With GGA-PBE, we obtain for Hf incorporated on the Nb sublattice (HfNb) in ordered Ta$_{0.75}$Nb$_{0.25}$C (space group Pm-3m, #221) (1-in-4 replacement) a lattice constant a of 4.486 Å, a mean distance from the doped site to its 6 nearest neighbours of 2.257 Å and a change in volume per atom of 0.633 %.